Calculated properties

* triclinic CH8N4O4Te (space group P-1, triclinic), (100)-plane biaxial strain: -2%: rVV10 electron effective mass 0.98 m_e
* monoclinic UCd2O5 (space group C2/c, monoclinic), (001)-plane biaxial strain: +1%: HSE06 (remark: doubtful) electron effective mass 9.13 m_e
* cubic Sn6SiO8 (space group F-43m, cubic): PBEsol electron effective mass 0.45 m_e
* orthorhombic Mg2SbPO6 (space group Cmcm, orthorhombic): r2SCAN electron effective mass 0.88 m_e
* monoclinic ordered In0.125Al0.875As0.875P0.125 (space group Cm, monoclinic), at p = 4 GPa: r2SCAN (remark: doubtful) electron effective mass 0.32 m_e
* orthorhombic MgYNO (space group Pca2_1, orthorhombic), using the MgLaNO cell parameters: r2SCAN electron effective mass 0.39 m_e
* CsRbMgI4 (space group Cmmm): r2SCAN electron effective mass 0.48 m_e
* rhombohedral LaClAt2 (space group R3m, rhombohedral), (0001)-plane biaxial strain: +1%: HSE06+D3 electron effective mass 0.72 m_e
* rhombohedral Sc2SeTe2 (space group R3m, rhombohedral), (0001)-plane biaxial strain: +1.2%: r2SCAN+rVV10 electron effective mass 0.61 m_e
* orthorhombic In2TaPO8 (space group Cmmm, orthorhombic), at p = 6 GPa: r2SCAN electron effective mass 0.82 m_e
* triclinic CaMgO4 (space group P-1, triclinic), P-1-ordered, unlike-pair fraction 58%: TM (remark: doubtful) electron effective mass 1.73 m_e
* Nb2O5 (space group C2/m), +2.25% shear strain between [100] and [010]: PBEsol electron effective mass 0.71 m_e [observed: unstrained Nb2O5 (phase not stated): electron mass = 3 m_e (density-of-states)]
* tetragonal Na2NiCl5 (space group I4mm, tetragonal): HISS (remark: doubtful: it relaxed to a cell whose proportions differ from the given one's by over 8%) electron effective mass 1.85 m_e
* monoclinic ordered CBr0.5I0.5 (space group C2/c, monoclinic): r2SCAN+D3(BJ) electron effective mass 0.52 m_e
* cubic perovskite GeTiO3: TM electron effective mass 0.28 m_e
* rhombohedral C3H12AlN (space group R3m, rhombohedral), at p = 2 GPa: optB88-vdW (remark: doubtful) electron effective mass 1.77 m_e
* orthorhombic Ta3V3N10 (space group Amm2, orthorhombic), (001)-plane biaxial strain: -0.5%: r2SCAN (remark: doubtful) electron effective mass 0.81 m_e
* monoclinic ordered GaTe0.25Se0.75 (space group Cm, monoclinic), +0.8% strain applied along the [010] axis: r2SCAN+D3(BJ) electron effective mass 0.17 m_e
* tetragonal KCuSe (space group P4/nmm, tetragonal): HSE06 electron effective mass 0.19 m_e
* BaAl2Fe2O7 (space group P63/m), at 4.5 GPa: r2SCAN+rVV10 electron effective mass 3.55 m_e
* monoclinic C4H5F2NO2 (space group P2_1/c, monoclinic): rVV10 electron effective mass 3.05 m_e
* MgCd3Zn2Se6 (space group P3m1): TASK electron effective mass 0.18 m_e
* orthorhombic Ga2O3 (space group Pnma, orthorhombic): rev-vdW-DF2 electron effective mass 0.24 m_e [observed: Ga2O3 (β, C2/m): electron mass = 0.28 m_e]
* monoclinic Mo3S4Se2 (space group Cm, monoclinic), (001)-plane biaxial strain: +3%: GFN1-xTB (tight binding) (remark: doubtful: it relaxed to a cell whose proportions differ from the given one's by over 8%) electron effective mass 0.85 m_e
* C14H4S12 (space group P-1), -3% biaxial strain in the (001) plane: r2SCAN+D3(BJ) electron effective mass 2.43 m_e
* triclinic C14H6Mn2O6 (space group P-1, triclinic), at p = 1.5 GPa: LDA+U (remark: doubtful) electron effective mass 5.70 m_e
* trigonal Be3ZnS2Te2 (space group P3m1, trigonal): AK13 (remark: doubtful) electron effective mass 0.67 m_e
* orthorhombic SrSnO3 (space group Imma, orthorhombic): WC electron effective mass 0.33 m_e
* trigonal MgHgCdSe3 (space group P3m1, trigonal), using the MgHgCdS3 cell parameters: r2SCAN electron effective mass 0.10 m_e
* monoclinic GeIBr2 (space group C2/m, monoclinic), at p = 1 GPa: rev-vdW-DF2 electron effective mass 0.77 m_e
* tetragonal ordered In0.2Sc0.8N (space group I4/m, tetragonal), (001)-plane biaxial strain: -1.5%: r2SCAN electron effective mass 0.50 m_e
* cubic Lu2Si2O7 (space group Fd-3m, cubic), using the Sc2Si2O7 cell parameters: r2SCAN electron effective mass 1.14 m_e